- Hg₃Cd₈ReTe₁₂ in P1: r²SCAN+rVV10 density 6.48 g/cm3, cohesive energy per atom 2.36 eV/atom
- Pt₂Sb₃Te in P3̄m1: r²SCAN+rVV10 density 10.21 g/cm3, energy relative to the most stable decomposition products 135 meV atom⁻¹, cohesive energy per atom 4.22 eV/atom, N(E_F) 0.46 per eV per atom
- zinc-blende GaAs in F-43m: r²SCAN density 5.27 g/cm3, energy relative to the most stable decomposition products -451 meV atom⁻¹, cohesive energy per atom 3.30 eV/atom; vs measured: density = 5307 kg/m³ (cubic, single crystal), cohesive energy = 3.17 eV per atom (enthalpy of atomisation)
- Ti₆BN₃ in P2₁/m: r²SCAN density 4.96 g/cm3, energy relative to the most stable decomposition products 98 meV atom⁻¹, cohesive energy per atom 6.23 eV/atom, N(E_F) 0.51 per eV per atom
- PdSi₇O₁₆ in C2: r²SCAN density 2.56 g/cm3, energy relative to the most stable decomposition products 164 meV atom⁻¹, cohesive energy per atom 5.96 eV/atom
- BaZn₂O₃ in Immm: r²SCAN density 6.57 g/cm3, energy relative to the most stable decomposition products 23 meV atom⁻¹, cohesive energy per atom 4.26 eV/atom
- Sr₃Pd₄P₄ in Immm: r²SCAN density 6.17 g/cm3, energy relative to the most stable decomposition products 31 meV atom⁻¹, cohesive energy per atom 4.22 eV/atom, N(E_F) 0.48 per eV per atom
- lithium carbide in Immm: r²SCAN+rVV10 density 1.36 g/cm3, energy relative to the most stable decomposition products 21 meV atom⁻¹, cohesive energy per atom 4.73 eV/atom; vs measured: density = 1.31 g/cm³ (orthorhombic, X-ray)